Simulation summary

| formula | symmetry | case | functional | remark | result |
|---|---|---|---|---|---|
| α-quartz silica | P3221, trigonal | complex formed by H at an interstitial site and B at the Si position, total magnetic moment 1 μB for q = -1 and 0 μB for q = -2 | DD-r2SCAN | one charge is never the lowest (negative U); it has rearranged away from the named sites; the pair isn't bound at some charges; such values missed their lab check | vertical PL energy, conduction band electron captured by the defect at q = -1 0.26 eV; vertical defect-to-conduction-band transition energy, initial charge -2 6.10 eV; E_em^vert (h⁺ capture, initial q = -2) 4.48 eV; vertical absorption energy for exciting a valence band electron to the defect at charge -1 10.32 eV |
| 4H-silicon carbide | - | Ag at the Si position, h configuration on the Si sublattice, M(q = -2) = 1 μ_B, M(q = -3) = 0 μ_B, with the q = -3 state metastable | HISS | such values missed their lab check | vertical PL energy, conduction band electron captured by the defect at q = -2 0.55 eV; vertical defect-to-conduction-band transition energy, initial charge -3 1.16 eV; E_em^vert (h⁺ capture, initial q = -3) 2.52 eV; vertical absorption energy for exciting a valence band electron to the defect at charge -2 3.13 eV |
| m-hafnium oxide | - | B at an interstitial site, overall spin moment 0 μB when the defect charge is +3, 1 μB when it is +2, metastable arrangement when it is +2 | HISS | one charge is never the lowest (negative U); the host also self-traps holes; such values missed their lab check | E_em^vert (h⁺ capture, initial q = +2) 4.49 eV |
| hafnon (hafnium silicate) | - | Hf vacancy defect, total magnetic moment 1 μB for q = -3 and 0 μB for q = -4 | r²SCAN | one charge is never the lowest (negative U); less sure for a partly filled level; such energies were too low in their lab check | vertical PL energy, conduction band electron captured by the defect at q = -3 4.12 eV; vertical defect-to-conduction-band transition energy, initial charge -4 5.19 eV; E_em^vert (h⁺ capture, initial q = -4) 0.80 eV; vertical absorption energy for exciting a valence band electron to the defect at charge -3 1.88 eV |
| hexagonal lanthanum oxide | P-3m1, trigonal | Mn at the La position, overall spin moment 3 μB when the defect charge is +1, 4 μB when it is 0, metastable arrangement when it is 0 | r²SCAN | one charge is never the lowest (negative U); such energies were too low in their lab check | vertical PL energy, conduction band electron captured by the defect at q = +1 1.31 eV; vertical defect-to-conduction-band transition energy, initial charge 0 4.03 eV |
| β-Ga2O3 | C2/m | C on O's site, on the O site with 3 Ga neighbours at a mean 1.87 Å, net spin 0 μB at charge 0 and 1 μB at charge -1 | HSE | the host also self-traps holes; such energies were too low in their lab check | E_em^vert (h⁺ capture, initial q = -1) 1.98 eV |
| gallium nitride | - | As at the N position, total magnetic moment 1 μB for q = +1 and 0 μB for q = 0 | r²SCAN | such energies were too low in their lab check | vertical PL energy, conduction band electron captured by the defect at q = +1 1.97 eV; vertical absorption energy for exciting a valence band electron to the defect at charge +1 0.40 eV |
| zinc-blende SiGe | - | Ge vacancy defect, ordered-alloy cell, N↑ − N↓ equivalent to 0 μB with defect charge 0 and 1 μB with defect charge -1 | DD-r2SCAN | the same atoms are lower as another defect; the spin is unsure; such values missed their lab check | vertical PL energy, conduction band electron captured by the defect at q = 0 0.44 eV; vertical defect-to-conduction-band transition energy, initial charge -1 0.75 eV; E_em^vert (h⁺ capture, initial q = -1) 0.35 eV; vertical absorption energy for exciting a valence band electron to the defect at charge 0 0.66 eV |
| bixbyite In2O3 | Ia-3 | S on O's site, net spin 1 μB at charge +1 and 0 μB at charge 0 | HSE | one charge is never the lowest (negative U); the host also self-traps holes; such energies were too low in their lab check | E_em^vert (h⁺ capture, initial q = 0) 0.17 eV; vertical absorption energy for exciting a valence band electron to the defect at charge +1 2.35 eV |
| monoclinic zirconia | P21/c, monoclinic | S at the O position, O site in a shell of 3 Zr, mean radius 2.09 Å, charge states +6 and +5 with net moments of 0 μB and 1 μB respectively, the +5 state being metastable | HISS | it has rearranged away from the named sites; one charge is never the lowest (negative U); an unsure charge correction; such values missed their lab check | vertical PL energy, conduction band electron captured by the defect at q = +6 0.54 eV; vertical defect-to-conduction-band transition energy, initial charge +5 2.48 eV |
| silicon | - | Hf at an interstitial site, total magnetic moment 2 μB for q = +2 and 3 μB for q = +1 | DD-r2SCAN | the spin is unsure; such values missed their lab check | vertical PL energy, conduction band electron captured by the defect at q = +2 0.78 eV; vertical defect-to-conduction-band transition energy, initial charge +1 0.94 eV; E_em^vert (h⁺ capture, initial q = +1) 0.21 eV; vertical absorption energy for exciting a valence band electron to the defect at charge +2 0.37 eV |
| sinoite (disilicon dinitride oxide) | - | H at an interstitial site, total magnetic moment 1 μB for q = 0 and 0 μB for q = -1 | HSE | one charge is never the lowest (negative U); such energies were too low in their lab check | vertical PL energy, conduction band electron captured by the defect at q = 0 0.94 eV; vertical defect-to-conduction-band transition energy, initial charge -1 5.69 eV; E_em^vert (h⁺ capture, initial q = -1) 0.91 eV; vertical absorption energy for exciting a valence band electron to the defect at charge 0 5.66 eV |
| alpha-alumina | R-3c, rhombohedral | P at the O position, overall spin moment 1 μB when the defect charge is +2, 0 μB when it is +1, metastable arrangement when it is +1 | HSE | one charge is never the lowest (negative U); such energies were too low in their lab check | vertical PL energy, conduction band electron captured by the defect at q = +2 3.78 eV; vertical defect-to-conduction-band transition energy, initial charge +1 6.73 eV; E_em^vert (h⁺ capture, initial q = +1) 1.38 eV; vertical absorption energy for exciting a valence band electron to the defect at charge +2 4.34 eV |
| beta-Si3N4 | P63/m | Ir on Si's site, net spin 1 μB at charge -2 and 0 μB at charge -3, in a metastable form at charge -2 | DD-r2SCAN | the spin is unsure; a lower electronic state was found; such values missed their lab check | vertical PL energy, conduction band electron captured by the defect at q = -2 0.99 eV; vertical defect-to-conduction-band transition energy, initial charge -3 3.56 eV; E_em^vert (h⁺ capture, initial q = -3) 3.39 eV; vertical absorption energy for exciting a valence band electron to the defect at charge -2 5.97 eV |
| gallium phosphide | - | O at the P position, total magnetic moment 0 μB for q = +1 and 1 μB for q = 0 | r²SCAN | this level is far from its measurements; such energies were too low in their lab check | vertical PL energy, conduction band electron captured by the defect at q = +1 0.52 eV; vertical defect-to-conduction-band transition energy, initial charge 0 1.18 eV; E_em^vert (h⁺ capture, initial q = 0) 0.67 eV; vertical absorption energy for exciting a valence band electron to the defect at charge +1 1.33 eV |
| aluminum nitride | - | complex formed by an Al vacancy defect and Be at the Al position, total magnetic moment 1 μB for q = -1 and 0 μB for q = -2 | DD-r2SCAN | the spin is unsure; may be a broken-symmetry spin state; the pair isn't bound at some charges; such values missed their lab check | vertical PL energy, conduction band electron captured by the defect at q = -1 3.05 eV; vertical defect-to-conduction-band transition energy, initial charge -2 4.58 eV; E_em^vert (h⁺ capture, initial q = -2) 2.06 eV; vertical absorption energy for exciting a valence band electron to the defect at charge -1 3.60 eV |